Computed values

With r2SCAN, against HSE06's band edges, we obtain for H_i in corundum-type gallium oxide a formation energy of H_i⁺ at the VBM relative to H2 gas of -1.76 eV.